Q: What does PBEsol give for trigonal MgSnZnO3 (space group P3m1)?
A: The electron band mass is 0.32 m₀.